DFT results

DFT (r2SCAN) predicts that ilmenite-type CuVO3 (R-3) has a lattice parameter along the a axis of 4.936 angstrom and a cell parameter along the c axis of 14.07 angstrom.
MACE-MPA-0 (machine-learned potential) gives MoPAs (Cmc21) a Hill shear modulus of 91.66 GPa, a Hill Young's modulus EH of 228.9 GPa, a Poisson's ratio (Hill) of 0.249, a polycrystalline P-wave velocity of 6.177 km s⁻¹, a transverse wave speed cT in a polycrystalline solid of 3.572 km s⁻¹ and a Debye temperature from elastic wave velocities of 472.9 K.